Computed values

Q: What does BEEF-vdW give for a free-standing 2D crystal of GeP (space group R3m, no. 160) (4 monolayers) (remark: doubtful)?
A: The electron affinity χ is 4.80 eV.